formula & system & functional & remark & result \\
\hline
SnSSe on PtSe₂ with the S plane at the interface (S-Sn-Se upward), midway between AbC AcB and AbC BaC stacking & atomic planes listed from the bottom, A/B/C for anions, layers strained to share one in-plane unit cell & rev-vdW-DF2 & not checked against measurements; rough, as the gap is nearly or fully closed & electrostatic potential step (vacuum above minus below) 295.5 mV \\
SnO₂(110) (rutile), originally bare, carrying 6.2 adsorbed H per nm² & 1.29 nm² supercell & HSE06//r2SCAN+rVV10 & a rebuilt layer, which a real surface needn't reach; electrons probably enter the slab's conduction band, so it's sensitive to the cell and method; sensitive to the slab's thickness & shift of the vacuum level from the unmodified surface (against the potential deep in the slab) -2.17 eV \\